Computed values

Crystal & Symmetry & Theory & E$_{f}$ [eV atom⁻¹] \\
\hline
TiGeSb$_{6}$Te$_{12}$ & P3m1, #156 & r2SCAN+rVV10 & -0.21 \\
CaAs & P$\bar{6}$2m, #189 & r2SCAN meta-GGA & -1.29 \\
KSc3S5 & P21/m & r2SCAN+rVV10 & -2.15 \\
CsSc$_{9}$Se$_{12}$ & P31m, #157 & r2SCAN meta-GGA & -1.90 \\